crystal; space group; case; functional; remark; result
BeMnO2; I-42d; -; TM; not the ground state; magnetic moment 1.25 μB/atom
LaIr2In9; P6/mmm; -; MACE-MPA-0 (machine-learned potential); -; bulk modulus 68 GPa
ordered Cd0.125Zn0.875Te; R3m; -; Stillinger-Weber (force field); -; bulk modulus 50 GPa
Hf4Pd7Ge6; Im-3m; at 2.5 GPa; r2SCAN; -; "lattice constant a 8.197 Å; density 11.42 g/cm³; mean distance to the nearest neighbour 2.634 Å; mean distance from the Pd site to its first shell of neighbours 2.772 Å"
Cu2HPSe4; P1; -; SevenNet-0 (machine-learned potential); -; bulk modulus 30 GPa
IrCu5; R32; -; PBEsol; -; volume 11.9 Å³/atom
Pt3Pd5; I-4m2; -; EAM (force field); -; "elastic constant C44 84.85 GPa; Poisson's ratio (Hill average) 0.386; longitudinal speed of sound in a polycrystal 4.617 km/s; transverse speed of sound in a polycrystal 1.990 km/s; elastic Debye temperature 273.3 K"
CaY3In8; R3m; -; PET-OMAD-S (machine-learned potential); -; formation energy -0.42 eV/atom
Rb3KNa2Li2Te4; Fmm2; -; PET-OMat-S (machine-learned potential); -; formation energy -1.03 eV/atom
TiTcPdAl; F-43m; -; WC; -; volume 14.3 Å³/atom
Ta7Zn6; R-3m; -; N12; -; calculated band gap 0.00 eV
In2GaSb3; C2/m; Immm order; PBEsol; -; density of states within about 0.4 eV of the Fermi level 0.565 states/eV per atom
AsSbSeTe2; R3m; -; r2SCAN+rVV10; doubtful: it includes the strain energy of another functional's geometry; formation energy -0.08 eV/atom
Mo4AlRuN2; P-6m2; -1% uniaxial strain along [11-20]; MACE-MPA-0 (machine-learned potential); -; volume 12.4 Å³/atom
double perovskite Sr2AlTaO6; Fm-3m; -; GLLB-SC; -; calculated band gap 6.29 eV
Cu2HgGeS2Te2; Fmm2; -; r2SCAN; -; density of states within about 0.2 eV of the Fermi level 0.080 states/eV per atom